A neutral Zn vacancy in CdZn4Te5 in I-4 (30-atom cell) was studied in HSE, where its calculated width of the largest electronic gap close to E_F equals 1.971 eV and its calculated HOMO-LUMO energy gap ΔE_HL equals 0.000 eV.

Within DFT-LDA, an isolated sheet of rhombohedral Mn₃PtS₈ in R3̄m, No. 166 (layer count 2) is found to have a WF of 5.99 eV.